{"formula": "bare wurtzite ZnO(10-10)", "case": "F atom (in F5W; bonded to W, and to Zn of the surface) of the adsorbed product of the step WF6 → WF5* + F*, coverage 0.75 per nm²", "xc": "r²SCAN+rVV10", "remark": "the product may have lower forms", "bond length F-W [Å]": 1.95, "bond length F-Zn (to the surface) [Å]": 2.09, "height above the adsorbate-free surface's top heavy atom [Å]": 1.7}